[r²SCAN] AlAs (space group F4̄3m, No. 216), In_Al at the (110) APB, after a lateral shift from the ideal structure, charge state 0: nearest-neighbor distance of In on the site nearest the fault plane = 2.595 angstrom, shortest bond length of In in the bulk-like region away from the fault = 2.6 angstrom, defect relaxation volume away from the fault, in the bulk-like region = 9.7 Å3
[r²SCAN] an extra In atom in amorphous SiO2, charge +2, mean over cells' lowest sites (remark: this method missed its lab check; a learned potential made the glass): NN distance around In = 2.20 angstrom
[r²SCAN] interstitial In atom in a-SiO₂ with an OH:Si ratio of 1:6, charge state +3, averaged over the lowest-energy site in each cell (remark: this method missed its lab check; the glass is a bond-switching model): NN distance around In = 2.12 angstrom
[r²SCAN] Si (space group Fd3̄m, No. 227), substitutional In on the Si site at a perfect screw dislocation, Burgers vector 1/2⟨110⟩, line along ⟨110⟩, core structure: glide set, reconstructed with a double period, one defect per 15.4 Å of line: shortest interatomic distance to In at the core in charge state -1 = 2.52 angstrom, Löwdin atomic charge of In at the dislocation core (defect charge state -1) = -0.04 e, distance r from the core center, most stable site, charge state -1 = 0.9 angstrom, excess Voronoi cell volume in the defect-free core at its preferred segregation site (charge state -1) = 4.7 %
[GGA-PBEsol] Ir (space group Fm-3m), In on Ir's site at the 1/2⟨110⟩ 60° dislocation, Burgers vector 1/2⟨110⟩, line along ⟨110⟩, glide plane (111), one defect per 8.1 Å of line: shortest interatomic distance to In in the bulk crystal = 2.73 angstrom, net charge on the indium atom from Löwdin population analysis, in the bulk = -0.73 e
[GGA-PBEsol] Cu (space group Fm3̄m, No. 225), substitutional In on the Cu site at the 1/2⟨110⟩ edge dislocation, b = 1/2⟨110⟩, ξ ∥ ⟨112⟩, (111) glide plane, defect repeated periodically every 8.7 Å along the line: shortest interatomic distance to In in the bulk crystal = 2.6 angstrom, net charge on the indium atom from Löwdin population analysis, in the bulk = -1.47 e